DFT results

Al(Me-amd)(CH3) adsorbed on Al/Rh-terminated RhAl(110), Me-amd: N,N'-dimethylacetamidinate by rev-vdW-DF2 -> shortest interfacial Al–Rh bond, adsorbate Al to surface Rh 2.44 Å, shortest bond from adsorbate Al to surface Al 2.96 Å, shortest interfacial N–Al bond, adsorbate N to surface Al 2.19 Å, d_max(Al-C) within the adsorbate 2.45 Å, d_max(Al-N) within the adsorbate 2.03 Å, d_max(C-N) within the adsorbate 1.47 Å